1. Hf2Cu2Ga (P4/mbm): r2SCAN+SOC (remark: doubtful: it includes the strain energy of another functional's geometry) formation energy from the elements -0.3 eV atom⁻¹